DFT results

DFT-r2SCAN predicts that magnesium diffusion along the CSL heterointerface of Cu(111) and O-terminated low-quartz SiO2(0001) (4:1 surface unit cells, twist angle 0°, in-plane strain in SiO2 of 2.8% and 2.8%) (remark: this method missed its lab check; an idealized interface; may depend on the cell's width) has a migration barrier of the Mg interstitial or interstitialcy (along [1-21]) of 1.59 eV.